When Fe₅Co₂Pt (No. 160) ((0001) plane strained biaxially by +4.5%) is calculated with PBEsol, the a is 4.219 Å, the unit cell dimension c is 19.42 Å, the ρ_calc is 9.854 g/cc, the mean distance to the closest neighbouring atom is 2.365 Å, the shortest Pt–X distance (X in the first shell) is 2.504 Å and the maximum first-shell bond length around platinum is 2.925 Å. When LuInTe3 (Cmc21) is calculated with r²SCAN (remark: doubtful: it includes the strain energy of another functional's geometry), the ΔEf is -0.99 eV per atom.